Calculated properties

bare Cu(111) surface relative to amorphous TiO2 with 4.1 OH nm⁻², initial uptake of HfCl4 after the inhibitor ethanol (100 Pa; a full layer wherever it stays), precursor partial pressure 10 Pa / transition-state theory on r²SCAN+rVV10 (no better than guessing on published processes) (remark: this method missed its lab check on sticking probabilities; first steps on ideal surfaces, not a film's selectivity; one patch of a glass that a learned potential made; the limits are for a further step that takes 1 s or no time; this approach missed its lab check on selectivity; uptake on TiO2 may be too low) / lower limit of log10 of the uptake-rate ratio Cu(111)/TiO2 at 150 °C: -3.0 / upper bound for the uptake rate on Cu(111) relative to that on TiO2, as log10, at 150 °C: 0.0